Simulation summary

| formula | space group | functional | remark | E_mix (ref. Y₄SnSbSe₂ and Y₄SnSbS₂, both P2/m) [meV/atom] |
|---|---|---|---|---|
| Y4SnSbSeS | P2/m | rVV10 | doubtful: it includes the strain energy of another functional's geometry | 1.924 |